DFT results

Within DFT-PBE, TaV2MoO6 (R3) (-0.5% uniaxial strain along [0001]) is found to have a density of states within about 0.2 eV of the Fermi level of 0.462 states/eV per atom, a spin polarisation near the Fermi level of 75.62 %, a largest spin moment on one atom of 1.474 μB, an energy relative to the unstrained cell of 0.157 meV/atom and a uniaxial stress, positive in tension of -1.068 GPa.
Within DFT-PBE, a two-dimensional (2D) nanosheet of HfTiMoS6 is found to have a density of states within about 0.2 eV of the Fermi level of 0.460 states/eV per atom, a spin polarisation near the Fermi level of 31.52 % and a largest spin moment on one atom of 1.124 μB.
InGaAl2N4 (Cm) (+3% uniaxial strain along [001]) was studied in DFT-PBE, where its energy relative to the unstrained cell equals 8.226 meV/atom and its uniaxial stress, positive in tension equals 7.318 GPa.
Within DFT-PBE, In2SeS (Pmn21) (+0.8% biaxial strain in the (001) plane) is found to have a hole mass (harmonic mean over directions) of 0.676 m_e, an energy relative to the unstrained cell of 0.363 meV/atom and a mean in-plane stress, positive in tension of 0.291 GPa.
Cu2InAlO4 (No. 10) was studied in DFT-PBE, where its formation energy equals -1.50 eV/atom.
DyPtBi (F-43m) (+1% biaxial strain in the (001) plane, other dimensions held) was studied in DFT (r2SCAN), where its calculated band gap equals 0.00 eV.
Sc4AlBN6 (P3m1) was studied in PET-MAD-S 1.6 (machine-learned potential), where its formation energy equals -1.47 eV/atom.
Tl3GeF7 (No. 127) (+0.8% (001) biaxial strain) was studied in DFT (r2SCAN), where its lattice constant a equals 8.012 Å, its lattice constant c equals 5.892 Å, its density equals 7.189 g/cm³, its mean distance to the nearest neighbour equals 2.179 Å, its shortest distance from Ge to its first shell of neighbours equals 1.810 Å and its longest distance from Ge to its first shell of neighbours equals 1.811 Å.